Calculated properties

| crystal | system | method | remark | reaction enthalpy at 298 K [eV] |
|---|---|---|---|---|
| reaction 1/4 [Al(CH3)2Cl]2(g) + 1/4 [CuCl]4(g) → Cu(s) + 1/2 AlCl3(g) + CH3(g) | - | ωB97M(2) with measured sublimation enthalpies | the same calculation in ωB97M-V missed its lab check | 1.37 |
| reaction Co(iPr-dad)2(g) + Si2H6(g) → CoSi2(s) + 4 CH3CCH(g) + 4 HCN(g) + 9 H2(g) | iPr-dad: 1,4-diisopropyl-1,4-diazabutadiene | ωB97M-V with measured sublimation enthalpies and rev-vdW-DF2's formation energy of the solid | this method missed its lab check | 11.84 |
| reaction Pt(CH3)3Cp(g) + CH3CH(CH3)OH(g) → Pt(s) + CH3C(CH3)O(g) + 4 C2H2(g) + 4 H2(g) | - | ωB97M-V with measured sublimation enthalpies | this method missed its lab check | 7.75 |
| the reaction Ti(N(CH3)2)3Cp(g) + 1/2 Si2H6(g) → TiSi(s) + 3 CH3NCH2(g) + 5/2 C2H4(g) + 1/2 H2(g) | - | ωB97M(2) with measured sublimation enthalpies and rev-vdW-DF2's formation energy of the solid | the same calculation in ωB97M-V missed its lab check | 3.54 |
| reaction 2 Ti(N(CH3)2)2Cl2(g) + 2 SiH4(g) → TiSi2(s) + TiCl4(g) + 4 CH3NCH2(g) + 6 H2(g) | - | ωB97M-V with measured sublimation enthalpies and rev-vdW-DF2's formation energy of the solid | this method missed its lab check | 4.36 |
| net reaction WO₂Cl₂(gas) + 3 HCOOH(gas) → W(solid) + 3 CO₂(gas) + 2 HCl(gas) + 2 H₂O(gas) | - | ωB97M(2) with measured sublimation enthalpies | the same calculation in ωB97M-V missed its lab check | 0.34 |
| the reaction PtF6(g) + 5/2 SiH4(g) → PtSi(s) + 3/2 SiF4(g) + 5 H2(g) | - | CCSD(T) with measured sublimation enthalpies and rev-vdW-DF2's formation energy of the solid | - | -21.37 |
| reaction Ir(acac)(CO)2(g) + 3/2 N2H4(g) → Ir(s) + 3 HCN(g) + 4 CO(g) + 5 H2(g) | acac: acetylacetonate | ωB97M(2) with measured sublimation enthalpies | the same calculation in ωB97M-V missed its lab check | 5.72 |
| the reaction Ni(Me-amd)2(g) + 4 O2(g) → Ni(s) + 4 CO2(g) + 4 HCN(g) + 7 H2(g) | Me-amd: N,N'-dimethylacetamidinate | ωB97M-V with measured sublimation enthalpies | this method missed its lab check | -11.61 |
| reaction Ni(EtCp)2(g) + H2(g) + 2 SiH4(g) → NiSi2(s) + 7 C2H4(g) | - | ωB97M-V with measured sublimation enthalpies and rev-vdW-DF2's formation energy of the solid | this method missed its lab check | 0.06 |
| WSi₂(s) formation via W(CO)₆(g) + 2/3 Si₃H₈(g) → WSi₂(s) + 6 CO(g) + 8/3 H₂(g) | - | CCSD(T) with measured sublimation enthalpies and rev-vdW-DF2's formation energy of the solid | - | 1.03 |
| the reaction Rh(acac)(cod)(g) → Rh(s) + Hacac(g) + 4 C2H2(g) + 3/2 H2(g) | Hacac: acetylacetone (enol), acac: acetylacetonate, cod: 1,5-cyclooctadiene | ωB97M(2) with measured sublimation enthalpies | the same calculation in ωB97M-V missed its lab check | 8.80 |
| reaction Co(acac)3(g) + 3/2 Al(CH3)2Cl(g) → CoAl(s) + 1/2 AlCl3(g) + 9/2 C2H4(g) + 6 CO(g) + 3 CH4(g) | acac: acetylacetonate | ωB97M-V with measured sublimation enthalpies and rev-vdW-DF2's formation energy of the solid | this method missed its lab check | 5.08 |
| reaction Sc(acac)3(g) + 11/2 Si2Cl6(g) + 1/2 H2(g) → ScSi(s) + 10 SiCl2(g) + 9/2 C2H2(g) + 6 CO(g) + 13 HCl(g) | acac: acetylacetonate | ωB97M(2) with measured sublimation enthalpies and rev-vdW-DF2's formation energy of the solid | the same calculation in ωB97M-V missed its lab check | 45.45 |